Simulation summary

## Ti3S4SeTe (space group P3m1)
r2SCAN+D3(BJ) results
density: 4.269 g/cm³
mean distance to the nearest neighbour: 2.482 Å
lattice constant a: 3.473 Å
lattice constant c: 17.81 Å
mean distance from the Ti site to its 6 nearest neighbours: 2.498 Å

## CdSb2S4 (space group R-3m)
HSE06+D3 results
density: 4.947 g/cm³
mean distance to the nearest neighbour: 2.668 Å
lattice constant a: 3.892 Å
lattice constant c: 37.16 Å
mean distance from the Sb site to its 6 nearest neighbours: 2.756 Å